Calculated properties

| Compound | Space group | Functional | Remark | E_form [eV atom⁻¹] |
|---|---|---|---|---|
| CuAuCdGeS3Te | P1 | PBEsol | - | -0.26 |
| orthorhombic Ti₃Sn | - | r2SCAN | - | -0.34 |
| Na2Al2PoTe3 | Fmm2 | r2SCAN | - | -0.77 |
| CaLaCoGa | F4̄3m, No. 216 | PBEsol | not the ground state | -0.07 |
| Nb₆GaBi | Pm3̄, No. 200 | PBEsol | - | -0.09 |
| NaCdPSe₄ | I4̄, No. 82 | r2SCAN | - | -0.57 |
| Ge₂SeTe | Pmm2, No. 25 | optPBE-vdW | - | -0.16 |
| In2B3Sb5 | R3m | r2SCAN | - | 0.36 |
| TiPdSi | P-6m2 | PET-OMAD-S (machine-learned potential) | - | -0.79 |
| InGaSe₂ | Cc, No. 9 | r2SCAN | - | -0.56 |
| V₆CN₂ | P3̄1m, No. 162 | PBEsol | - | -0.94 |
| ZrAuZn₂ | F4̄3m, No. 216 | PET-OMAD-S (machine-learned potential) | - | -0.39 |